{"compound": "Sn2PtLaSi", "space_group": "I4mm", "system": "constrained to the LaPtGe2Si lattice", "method": "PBEsol", "bulk elastic modulus [GPa]": 190}
{"compound": "In4CdLi3La4Mg4", "space_group": "P-43m", "method": "PBEsol", "bulk elastic modulus [GPa]": 46}